| crystal | symmetry | system | functional | result |
|---|---|---|---|---|
| Cu2ZnSiTe3S | P1 | - | r²SCAN | bulk modulus 62 GPa |
| YSe5 | Cmcm | (041) surface | r²SCAN+D4 | work function 5.77 eV |